Simulation summary

| Formula | Space group | Case | Method | Remark | Result |
|---|---|---|---|---|---|
| SnGe2SeTe2 | P3m1 | (11-20) surface, 4.2 Å film | PBEsol | - | theoretical band gap E_g 0.64 eV |
| silver (Ag) | - | slab cut parallel to the (0001) plane, about 14 Å thick, with In for the outermost Ag | PBE | - | ⟨d_NN⟩ 2.935 Å; out-of-plane distance between the outermost atoms 12.42 Å; distance from a substituent to the closest unsubstituted atom of the slab 3.113 Å |
| HfPd₁₂Th₃ | P3̄m1 | - | r2SCAN+D3(BJ)-ATM | - | near-Fermi-level density of states (DOS, window half-width ≈ 0.4 eV) 0.213 states/eV per atom |
| O₈Si₃Ti | P3m1 | - | optB88-vdW | doubtful: it includes the strain energy of another functional's geometry | ΔE_f -2.86 eV per atom |
| NbO₈TaY₂ | C2 | neutral niobium on the yttrium site (site 2 of 2), 24-atom cell, from the pure elements | LDA | doubtful: it includes the strain energy of another functional's geometry | formation enthalpy 6.12 eV |
| ordered Zr₀.₅Ti₀.₅Si | Pmn2₁ | - | PBE | - | lattice parameter along the a axis 3.727 Å; unit-cell parameter b 6.773 Å; unit-cell edge length c 5.183 Å; calculated density 4.957 g/cm^3; ⟨d_NN⟩ 2.545 Å; smallest interatomic separation 2.442 Å |
| zinc-blende aluminum nitride (110) surface | - | 6.2 Å film | LDA | doubtful: it includes the strain energy of another functional's geometry | surface energy σ 2.60 J/m^2 |
| barium monosilicide (BaSi) | Cmcm | (100)-oriented surface, 9.9 Å film | PBEsol | - | workfunction 2.69 eV |